Within rSCAN, Al4SeS3Cl4 [P3m1] (remark: doubtful: it includes the strain energy of another functional's geometry) is found to have a ΔH_mix relative to AlSCl (P3m1) and AlSeCl (P3m1) of 1.933 meV/atom.